First-principles data

Al2Ga2BN5 (space group R3m, No. 160) was studied in DFT-r2SCAN, where its computed band gap equals 3.13 eV.
ZrGeO4 (space group Cmmm) (at 6 GPa) was studied in DFT-r2SCAN, where its computed band gap equals 2.05 eV.
Within DFT-PBEsol, Zn2ScSb (space group I4/mmm, No. 139) is found to have a computed band gap of 0.00 eV.
Within DFT-HSE06, Cd2TeSe (space group P-4m2) is found to have a computed band gap of 1.34 eV.